Simulation summary

crystal; symmetry; case; method; result
copper fluoride CuF; P3₁21; -; r2SCAN+U; E_f -1.1 eV per atom
rubidium technetium oxide RbTc₄O₈; I4/m; u: 3.3, j: 0.41, double counting: following, bands: r2scan, kelvin: 600; r2SCAN+DMFT at 600 K with U = 3.3 eV and J = 0.41 eV, paramagnetic; "calculated paramagnetic-phase band gap from dynamical mean-field theory 0.0 eV; largest long-time local moment (z component, paramagnetic DMFT) 1.37 μB; largest single-axis instantaneous local moment from dynamical mean-field theory 2.06 μB"
thallium tin sulfide Tl₂SnS₂; P3̄m1; -; r2SCAN+rVV10; "theoretical density 7.14 g cm⁻³; cohesive energy Ec 3.29 eV per atom; total density of states (TDOS) at EF 0.045 per eV per atom"
lithium nickel oxide LiNi₄O₈; F4̄3m; -; r2SCAN meta-GGA; "largest atomic magnetic moment 0.27 μB; magnetization 0.09 T; absolute DOS spin polarization at EF 100 %; energetic preference for ferromagnetism over the lowest-lying alternative ordering 4 meV per magnetic atom"
TlSbS₂; R3̄m; -; r2SCAN+rVV10; formation energy with respect to competing phases 45 meV/atom
PbCd₃O₂(OH)₄F₂; P2/m; -; r2SCAN+rVV10; net spin moment 0.0 Bohr magnetons per atom
L-SbOF; Pnma; -; r2SCAN meta-GGA; net spin moment 0.0 Bohr magnetons per atom
ZrGeSiO₆(112̄2) surface; P312; -; r2SCAN meta-GGA; surface energy σ 1.5 J/m2
CoNi₆Ga intermetallic; P4/mmm; (113) surface plane; r2SCAN meta-GGA; surface energy σ 2.1 J/m2
cesium titanium oxide CsTiO₂; I4̄2d; -; r2SCAN+U; calculated lowest direct bandgap 1.42 eV
hafnium tin oxide HfSn₂O₆; Pbcn; -; r2SCAN+rVV10; calculated lowest direct bandgap 3.25 eV
sodium nickel fluoride NaNiF₃; Cmcm; -; r2SCAN meta-GGA; "modulus of rigidity (G) 35 GPa; modulus of elasticity 92 GPa"
calcium platinum gallium oxide CaPtGa₂O₅; Pmmm; -; r2SCAN meta-GGA; E_f -1.7 eV per atom
Y2C3Sb; R-3m; -; r2SCAN+rVV10; V/N 19 Å³/atom
TiTaCo₆ intermetallic; Fm3̄m; -; r2SCAN meta-GGA; "modulus of rigidity (G) 57 GPa; modulus of elasticity 158 GPa"
Sc₂Te₂Se; R3̄m; -; r2SCAN+rVV10; "theoretical density 5.13 g cm⁻³; formation energy with respect to competing phases 72 meV/atom; cohesive energy Ec 4.78 eV per atom"